First-principles data

Nb2W3Mo (Cmmm, No. 65) | DFT (r2SCAN) | nearest neighbours (W–Mo) 2.74 Å | nearest neighbours (Nb–W) 2.76 Å
ZnIrNbO6 (P4_2nm, No. 102) | DFT (r2SCAN) | nearest neighbours (Ir–O) 1.91 Å | nearest neighbours (Nb–O) 1.98 Å | nearest neighbours (Zn–O) 2.03 Å
gold monochloride (I4_1/amd, No. 141) | r²SCAN+rVV10 | nearest neighbours (Au–Cl) 2.31 Å
Ag7Au4Sb (C2/m, No. 12) | DFT (r2SCAN) | nearest neighbours (Ag–Ag) 2.87 Å | nearest neighbours (Au–Au) 2.89 Å | nearest neighbours (Ag–Sb) 2.91 Å
SrPtCd (Pnma, No. 62) | DFT (r2SCAN) | nearest neighbours (Pt–Cd) 2.84 Å | nearest neighbours (Sr–Pt) 3.19 Å
ScCrRh4In2 (P4/mmm, No. 123) | DFT (r2SCAN) | nearest neighbours (Cr–Rh) 2.71 Å | nearest neighbours (Rh–In) 2.71 Å | nearest neighbours (Sc–Rh) 2.76 Å
TcOF4 (P63/m) | r²SCAN+rVV10 | nearest neighbours (Tc–O) 1.62 Å | nearest neighbours (Tc–F) 1.82 Å
RbYS4 (P4/nbm, No. 125) | DFT (r2SCAN) | nearest neighbours (S–S) 2.11 Å | nearest neighbours (Y–S) 2.86 Å | nearest neighbours (Rb–S) 3.44 Å
NbMnNi4 (C2/m, No. 12) | DFT (r2SCAN) | nearest neighbours (Ni–Ni) 2.50 Å | nearest neighbours (Mn–Ni) 2.52 Å | nearest neighbours (Nb–Ni) 2.55 Å
K2CuH2F8 (P2_1/c, No. 14) | DFT (r2SCAN) | nearest neighbours (H–F) 0.98 Å | nearest neighbours (Cu–F) 1.76 Å | nearest neighbours (K–F) 2.72 Å
Ba2Pd3As (Pmm2, No. 25) | DFT (r2SCAN) | nearest neighbours (Pd–As) 2.46 Å | nearest neighbours (Pd–Pd) 2.64 Å | nearest neighbours (Ba–Pd) 3.34 Å
MnFeI6 (C2/m, No. 12) | r²SCAN+U+rVV10 | nearest neighbours (Fe–I) 2.77 Å | nearest neighbours (Mn–I) 2.79 Å